Formula & Space group & Case & Theory & Remark & Result \\
\hline
Li3Bi (lithium bismuthide) & P6_3/mmc, No. 194 & neutral vacancy on the lithium sublattice (9-fold site), 24-atom supercell & GGA-PBEsol & - & mean outward relaxation of the nearest neighbours around the defect -0.078 angstrom; maximum change in position of a host atom 0.094 angstrom \\
NiRuGe4 & R-3m, No. 166 & neutral vacancy on the ruthenium sublattice, 24-atom supercell & GGA-PBEsol & - & mean outward relaxation of the nearest neighbours around the defect -0.068 angstrom; maximum change in position of a host atom 0.151 angstrom \\
Al4SbAs3 & P-42m, No. 111 & neutral vacancy on the arsenic sublattice (site 1 of 2), biaxial ε∥ = +1.5% on (001), 64 atoms/cell & GGA-PBEsol & - & mean outward relaxation of the nearest neighbours around the defect -0.301 angstrom; maximum change in position of a host atom 0.433 angstrom \\
WSeS & P-6m2 & neutral W vacancy (next to 3 S and 3 Se), 36-atom cell & PBE+D3(BJ) & - & mean outward relaxation of the nearest neighbours around the defect -0.015 angstrom; maximum change in position of a host atom 0.145 angstrom \\
KNa4Ba & P-6m2 & neutral Na-on-K antisite, 36-atom cell & GGA-PBEsol & - & mean outward relaxation of the nearest neighbours around the defect -0.055 angstrom; maximum change in position of a host atom 0.098 angstrom \\
Al5GaIn2N8 & P3m1, No. 156 & neutral vacancy on the nitrogen sublattice (site 8 of 8), 48-atom supercell & GGA-PBE & - & mean outward relaxation of the nearest neighbours around the defect 0.096 angstrom; maximum change in position of a host atom 0.313 angstrom \\
Ba3TiMoO8 & R3m & neutral Ba vacancy (6-fold site), 26-atom cell & GGA-PBEsol & - & mean outward relaxation of the nearest neighbours around the defect 0.127 angstrom; maximum change in position of a host atom 0.153 angstrom \\
TaZrC2 & R-3m, No. 166 & neutral vacancy on the tantalum sublattice, 28-atom supercell & GGA-PBE & - & mean outward relaxation of the nearest neighbours around the defect 0.111 angstrom; maximum change in position of a host atom 0.119 angstrom \\
Si2GeSn & P3m1, No. 156 & neutral tin antisite on the germanium site, 36-atom supercell & GGA-PBEsol & - & mean outward relaxation of the nearest neighbours around the defect 0.135 angstrom; maximum change in position of a host atom 0.141 angstrom \\
AlGa2P2As & P3m1, No. 156 & neutral arsenic antisite on the gallium site (next to 3 As and 1 P), 24-atom supercell & GGA-PBE & - & mean outward relaxation of the nearest neighbours around the defect 0.141 angstrom; maximum change in position of a host atom 0.271 angstrom \\
Mo6SbS8 & R-3 & neutral Sb-on-S antisite (next to 3 Mo and 1 Sb), 30-atom cell & GGA-PBEsol & - & mean outward relaxation of the nearest neighbours around the defect 0.124 angstrom; maximum change in position of a host atom 0.311 angstrom \\
hafnium indium carbide MAX phase & P6_3/mmc, No. 194 & neutral vacancy on the indium sublattice, 32-atom supercell & r²SCAN & - & mean outward relaxation of the nearest neighbours around the defect -0.003 angstrom; maximum change in position of a host atom 0.028 angstrom \\
SnC & R3m & neutral Sn vacancy (site 2 of 4), 32-atom cell & GGA-PBEsol & - & mean outward relaxation of the nearest neighbours around the defect 0.167 angstrom; maximum change in position of a host atom 0.227 angstrom \\
FeInO3 & P6_3/mmc, No. 194 & neutral vacancy on the iron sublattice, 30-atom supercell & LDA & - & mean outward relaxation of the nearest neighbours around the defect 0.259 angstrom; maximum change in position of a host atom 0.361 angstrom \\
Zn2CdMgO4 & P3m1, No. 156 & neutral zinc antisite on the cadmium site, 32-atom supercell & GGA-PBEsol & - & mean outward relaxation of the nearest neighbours around the defect -0.175 angstrom; maximum change in position of a host atom 0.217 angstrom \\
Sn4Ge2Se3Te3 & Pm, No. 6 & neutral vacancy on the germanium sublattice (next to 1 Se and 5 Te), 24-atom supercell & r²SCAN & - & mean outward relaxation of the nearest neighbours around the defect 0.026 angstrom; maximum change in position of a host atom 0.366 angstrom \\
WN (tungsten mononitride) & P3m1, No. 156 & neutral vacancy on the tungsten sublattice, 36-atom supercell & r²SCAN & - & mean outward relaxation of the nearest neighbours around the defect 0.066 angstrom; maximum change in position of a host atom 0.304 angstrom \\
Li2TaSbO6 & R-3 & neutral Ta vacancy, 40-atom cell & GGA-PBE & - & mean outward relaxation of the nearest neighbours around the defect 0.208 angstrom; maximum change in position of a host atom 0.766 angstrom \\
Zn4MgO5 & R3m, No. 160 & neutral vacancy on the zinc sublattice (site 2 of 4), 30-atom supercell & GGA-PBEsol & - & mean outward relaxation of the nearest neighbours around the defect 0.216 angstrom; maximum change in position of a host atom 0.236 angstrom \\
Pb2SeTe & P4mm, No. 99 & neutral vacancy on the lead sublattice (next to 2 Se and 4 Te), 32-atom supercell & r²SCAN & - & mean outward relaxation of the nearest neighbours around the defect 0.029 angstrom; maximum change in position of a host atom 0.249 angstrom \\
ZnMgO2 & P3m1, No. 156 & neutral vacancy on the zinc sublattice (site 3 of 3), 36-atom supercell & GGA-PBE & - & mean outward relaxation of the nearest neighbours around the defect 0.321 angstrom; maximum change in position of a host atom 0.327 angstrom \\
LiFeAs (lithium iron arsenide) & P4/nmm, No. 129 & neutral vacancy on the iron sublattice, 24-atom supercell & GGA-PBEsol & - & mean outward relaxation of the nearest neighbours around the defect -0.092 angstrom; maximum change in position of a host atom 0.131 angstrom \\
W4SSe7 & P3m1, No. 156 & neutral vacancy on the selenium sublattice (site 4 of 7), 36-atom supercell & PBE+D3(BJ) & - & mean outward relaxation of the nearest neighbours around the defect -0.079 angstrom; maximum change in position of a host atom 0.088 angstrom \\
GaIn2AsSb2 & Pmn2_1, No. 31 & neutral indium antisite on the gallium site, 24-atom supercell & GGA-PBEsol & - & mean outward relaxation of the nearest neighbours around the defect 0.129 angstrom; maximum change in position of a host atom 0.135 angstrom \\
Be4CuCd & F-43m & neutral Cu vacancy, 24-atom cell & GGA-PBE & - & mean outward relaxation of the nearest neighbours around the defect -0.001 angstrom; maximum change in position of a host atom 0.122 angstrom \\
Zn4CdSe5 & Cm, No. 8 & neutral vacancy on the selenium sublattice (site 4 of 5), 30-atom supercell & GGA-PBEsol & - & mean outward relaxation of the nearest neighbours around the defect -0.284 angstrom; maximum change in position of a host atom 0.668 angstrom \\
Cd6Se5Te & P1, No. 1 & neutral vacancy on the cadmium sublattice (site 6 of 6), 24-atom supercell & r²SCAN & - & mean outward relaxation of the nearest neighbours around the defect -0.174 angstrom; maximum change in position of a host atom 0.315 angstrom \\
CaF2 & Fm-3m & neutral Ca vacancy, 24-atom cell & GGA-PBEsol & - & mean outward relaxation of the nearest neighbours around the defect 0.145 angstrom; maximum change in position of a host atom 0.145 angstrom \\
CuPtAsS2 & Cmc2_1, No. 36 & neutral vacancy on the sulfur sublattice (next to 2 Cu and 2 Pt), 30-atom supercell & r²SCAN & - & mean outward relaxation of the nearest neighbours around the defect 0.243 angstrom; maximum change in position of a host atom 0.562 angstrom \\
PbMgLi2 & P6_3/mmc, No. 194 & neutral vacancy on the magnesium sublattice, 24-atom supercell & r²SCAN & - & mean outward relaxation of the nearest neighbours around the defect -0.157 angstrom; maximum change in position of a host atom 0.177 angstrom \\
Mn2CeGe2 & I4/mmm, No. 139 & neutral vacancy on the cerium sublattice, 25-atom supercell & GGA-PBEsol & doubtful: the result may have an error that comes from the set-up or the analysis & mean outward relaxation of the nearest neighbours around the defect -0.010 angstrom \\
MoW2Si6 & C222, No. 21 & neutral vacancy on the molybdenum sublattice, 36-atom supercell & GGA-PBE & - & mean outward relaxation of the nearest neighbours around the defect -0.076 angstrom; maximum change in position of a host atom 0.119 angstrom \\